Simulation summary

We ran r2SCAN+rVV10 on a C atom (bonded to H and 2 C, and to W of the surface) of intact adsorbed Ru(EtCp)2 on pristine tungsten (110) substrate (coverage 0.88 per nm²) (remark: partly dissociated, with a bond stretched by over 18%) and found that its bonded C–H distance is 1.09 Å, its smallest bond length d(C–C) is 1.40 Å, its largest bond length d(C–C) is 1.49 Å, its C–W bond length to the surface is 2.26 Å and its vertical position with respect to the top non-H surface atom prior to adsorption is 2.3 Å.